DFT results

Compound	Space group	System	Theory	Remark	Result	experiment
trilithium hexafluoroferrate (Li3FeF6)	P-31m	-	vdW-DF-C09	-	calculated highest occupied to lowest unoccupied eigenvalue gap 1.390 eV	-
ordered AlP0.25As0.75 (010)	Cm	9.9 Å thick layer	LDA	doubtful: it includes the strain energy of another functional's geometry	E_surf 0.85 J/m²	-
ordered Mg0.5Zn0.5O (11-20)	R-3m	7.5 Å thick layer	GGA-PBE	doubtful: it includes the strain energy of another functional's geometry	E_surf 1.98 J/m²	-
indium digermanate (In2Ge2O7)	Fd-3m	-	LDA	-	calculated E_gap 0.87 eV	In2Ge2O7 (C2/m): band gap 4.43 eV
TaW (110)	Cmme	9.2 Å thick layer	GGA-PBEsol	-	E_surf 3.43 J/m²	-
dhcp aluminium (10-10)	P6_3/mmc	4.9 Å thick layer	MEAM (force field)	-	E_surf 0.62 J/m²	Al (Fm-3m): mean surface energy 1.14 J/m² (in ultra high vacuum or helium)
NaIO2F2	Cmcm	lead on the sodium site, 1/4 substitution	LAK	doubtful: it includes the strain energy of another functional's geometry	substitution energy E_sub 3.13 eV	-
ordered Mg0.25Cd0.75S	Amm2	neutral sulfur-site vacancy (next to 4 Cd), 32 atoms per supercell, pure elements as reference	PET-OMAD-S (machine-learned potential)	-	formation enthalpy 2.60 eV	-
Ti2Pd3	Cmcm	(001) surface, 9.1 Å film	GGA-PBEsol	-	N(E) within ~0.2 eV of E_F 0.901 states/eV per atom	-
ordered Sn0.5Ge0.5O2 (100)	Cmmm	12.9 Å thick layer	SevenNet-l3i5 (machine-learned potential)	-	E_surf 0.91 J/m²	-
B1 rubidium chloride	-	-	r²SCAN	-	a-axis length 6.615 Å; ρ_calc 2.775 g cm⁻³; avg. NN distance r_NN 3.307 Å; smallest interatomic separation 3.307 Å	a = 6.6 Å, density 2.76 g/cm³ (cubic, 298 K)
ordered Hf0.8Ti0.2Se2	C2/m	2D sheet, number of layers: 1	r²SCAN+D3(BJ)	-	IP 5.77 eV	-
TaMoS2Se2	P-6m2	neutral Se vacancy, 24-atom cell, from the pure elements	PET-OMAD-S (machine-learned potential)	doubtful: it includes the strain energy of another functional's geometry	formation enthalpy 3.15 eV	-
TaNbCN	P3m1	-	GGA-PBEsol	-	N(E) within ~0.4 eV of E_F 0.562 states/eV per atom	-
ordered Hf0.5Zr0.5Se2	C2/m	2D sheet, 2-layer stack	PBE+D3(BJ)	-	avg. NN distance r_NN 2.673 Å; height difference Δz between the highest and lowest atoms 9.265 Å; average interlayer distance d 6.079 Å	-
ordered Ga0.75Al0.25Sb	Cm	tin on the aluminum site (site 1 of 2), 1/4 substitution	GGA-PBE	-	calculated highest occupied to lowest unoccupied eigenvalue gap 0.000 eV	-